InGaZnO<sub>4</sub> in the amorphous state, O atom (neighbours Ga at 1.83 Å (which has 4 O), Zn at 2.07 Å (4 O), In at 2.18 Å (5 O); H at 2.06 Å; 2.06 Å from the defect) at interstitial H (charge 0; as H on metal; nearest metals Zn at 2.0 Å, Ga at 2.5 Å, Zn at 2.6 Å, Ga at 2.8 Å and Ga at 3.2 Å)
functional: DFT (r2SCAN)
remark: a learned potential made the glass; the structure isn't a minimum in HSE06; this form is never the stable one in HSE06
net s spin on the atom (in its PAW sphere): 0.011 electrons
net p spin on the atom (in its PAW sphere): 0.122 electrons